{"formula": "Ag2SiS3", "sg": "P21/c", "xc": "DFT-PBEsol", "computed widest band gap in the vicinity of the Fermi level [eV]": 1.305, "computed HOMO-LUMO energy gap ΔE_HL [eV]": 1.305}
{"formula": "strontium hydride iodide", "sg": "P4/nmm", "case": "Br(I), with 25% bromine", "xc": "HSE03+SOC", "computed widest band gap in the vicinity of the Fermi level [eV]": 4.120, "computed HOMO-LUMO energy gap ΔE_HL [eV]": 4.120}
{"formula": "ScLuLa2O6", "sg": "P-6m2", "xc": "DD-PBE0", "computed widest band gap in the vicinity of the Fermi level [eV]": 5.616, "computed HOMO-LUMO energy gap ΔE_HL [eV]": 5.616}
{"formula": "Zn4SSeTe2", "sg": "I-4", "case": "O(Se), 1/4 substitution", "xc": "DFT-PBEsol", "computed widest band gap in the vicinity of the Fermi level [eV]": 0.900, "computed HOMO-LUMO energy gap ΔE_HL [eV]": 0.900}
{"formula": "β-KP2BiSe6", "case": "Ge(Bi), 1/4 substitution", "xc": "RS-DDH", "computed widest band gap in the vicinity of the Fermi level [eV]": 1.702, "total magnetization of the cell [μ_B]": 1, "maximum site-projected spin moment [μ_B]": 0.186}
{"formula": "AgInGeO4", "sg": "I-4", "case": "neutral Ge vacancy, 28-atom cell", "xc": "DFT-HSE06", "remark": "doubtful: a hybrid seldom loses a moment, so this one has probably kept a false state from its start", "computed widest band gap in the vicinity of the Fermi level [eV]": 0.833, "computed HOMO-LUMO energy gap ΔE_HL [eV]": 0.000, "total magnetization of the cell [μ_B]": 0.000, "maximum site-projected spin moment [μ_B]": 0.000}
{"formula": "stannite CZGeS", "case": "Si(Ge), 1/5 substitution", "xc": "DFT-HSE06", "computed widest band gap in the vicinity of the Fermi level [eV]": 1.826, "computed HOMO-LUMO energy gap ΔE_HL [eV]": 1.826, "experiment": "undoped Cu2ZnGeS4 (stannite, I-42m): band gap 2.25 eV (300 K, direct)"}
{"formula": "Sn2Sb2Te5", "sg": "P-3m1", "case": "Bi(Sb), 1/8 substitution", "xc": "PBE0", "computed widest band gap in the vicinity of the Fermi level [eV]": 1.017, "computed HOMO-LUMO energy gap ΔE_HL [eV]": 1.017}